First-principles data

With GGA-PBEsol, we obtain for TiZrCaSrO₆ [F4̄3m] (remark: doubtful: it includes the strain energy of another functional's geometry) a ΔE_f of -3.26 eV atom⁻¹. Calculations on Al₂GaInN₄ [I4̄] (uniaxially strained by -1.2% along [100]) with DFT-LDA yield an average volume per atom of 11.4 Å^3/atom. Calculations on SnRb₂F₆ [P3̄m1] with GGA-PBE yield a density ρ of 4.087 g/cm^3, a mean nearest-neighbour (NN) spacing of 2.232 Å, a unit-cell edge length a of 6.186 Å, a c of 4.949 Å and an average distance from the Rb site to its 12 nearest neighbors of 3.118 Å. Calculations on a free-standing 2D crystal of Al₂SeS with GGA-PBE (remark: doubtful) yield an electron affinity (EA) of 3.94 eV. With GGA-PBE, we obtain for LaScSi2O7 [C2] a shortest Sc nearest-neighbour distance of 2.095 Å and a d_max from Sc to its first coordination shell of 2.207 Å. With GGA-PBEsol, we obtain for γ-P₃N₅ (under uniaxial strain of -3.6% in the [001] direction, other dimensions fixed) (remark: without LO-TO splitting) a highest phonon wavenumber at q = 0 (without LO–TO splitting) of 1163 cm^-1. With RPBE, we obtain for 4H-SiC [P63mc] (at 6 GPa) a calculated minimum direct band gap of 3.407 eV. In experiments on SiC (3C, F-43m) at ambient pressure, the smallest direct gap is 6.0 eV (298 K). Calculations on Cu₅Co₆Ru₃ [P3m1] (uniaxially strained by +1% along [0001]) with GGA-PBEsol yield a unit-cell edge length a of 2.550 Å, a c of 28.77 Å, a density ρ of 9.992 g/cm^3, a mean nearest-neighbour (NN) spacing of 2.491 Å, a shortest Co nearest-neighbour distance of 2.415 Å and a d_max from Co to its first coordination shell of 2.550 Å. Calculations on Ga₄As₃Bi [Pmm2] (under 6 GPa) with DFT-LDA yield a D(E) averaged from about 0.2 eV below to about 0.2 eV above E_F of 0.013 states/eV per atom. Calculations on Ni3Fe [I4/mmm] with MACE-MPA-0 (machine-learned potential) yield a structural energy difference relative to the R3̄m form of -68.47 meV atom⁻¹. With PBE+D3(BJ), we obtain for Ge₃Si₂C [Imm2] (under 15 GPa) a D(E) averaged from about 0.2 eV below to about 0.2 eV above E_F of 0.113 states/eV per atom. With r²SCAN, we obtain for PbV₃Mn₄O₁₂ [R3̄] a magnetic moment of 1.05 Bohr magnetons per atom. With GGA-PBE, we obtain for SnAl₂BaO₆ [P4/mmm] an average volume per atom of 11.1 Å^3/atom. Calculations on Pd2Si [P-62m] (-3% biaxial strain in the (0001) plane) with WC yield a calculated energy band gap of 0.00 eV. In the lab, unstrained Pd2Si (P-62m) shows a band gap of 0 eV (a metal, no gap). With GGA-PBEsol, we obtain for SiWO5 [Pm] an average volume per atom of 13.5 Å^3/atom. Calculations on Al₇GaP₈ [Pm] (uniaxially strained by +2% along [010]) with LAK yield a hole effective mass (harmonic mean over directions) of 0.473 m_0.